Computed values

* Pb2NiWO6 (space group Fm-3m), -2% uniaxial strain along [001]: DFT-PBEsol (remark: doubtful) conduction-band effective mass 0.70 m_0
* tetragonal sodium niobate (space group #127), -1% equibiaxial strain in (110): DFT-PBE (remark: doubtful) harmonic average of the effective mass of holes over crystal directions 1.672 m_0
* cubic hafnium carbide (HfC) (space group #225), keeping the HfN lattice: PET-OMAD-S (machine-learned potential) longitudinal acoustic velocity (polycrystalline average) 6.343 km s⁻¹, S-wave velocity of the polycrystalline material 3.682 km s⁻¹, elastic-constant Debye temperature T_D 540.9 K; vs experiment: unstrained HfC (NaCl type, Fm-3m): Debye temperature = 461 K (298 K, diffraction, X-ray Debye-Waller factors)
* rhombohedral sodium hydroxide (NaOH) (space group #160), under +2.25% shear between [0001] and [11-20]: GW (G0W0@PBEsol) calculated band gap E_g 6.36 eV
* monoclinic HfZr6RuN8 (space group #10): DFT-PBEsol average volume per atom 11.5 Å³ per atom
* WMoTe4, sheet: DFT-PBE electron affinity 3.72 eV
* tetragonal Sr2ZrTiO6 (space group #87): DFT-r2SCAN (remark: doubtful: it includes the strain energy of another functional's geometry) ΔE_f -3.55 eV per atom
* ScInN2 (space group P4/mmm): revPBE (remark: doubtful: it includes the strain energy of another functional's geometry) energy relative to the Pmm2 ordering 23.35 meV per atom
* orthorhombic TaNbP2 (space group #44): TPSS calculated band gap E_g 0.00 eV
* monoclinic SnSi5 (space group #12), +3% equibiaxial strain in (100): GFN1-xTB (tight binding) average volume per atom 24.3 Å³ per atom
* tetragonal Fe3Co3Mg2C2 (space group #99), keeping the Fe3Co3Zn2C2 lattice: DFT-r2SCAN magnetization M 0.71 μ_B/atom
* tetragonal HfVO4 (space group #115), under an applied pressure of 20 GPa: DFT-PBE magnetization M 0.17 μ_B/atom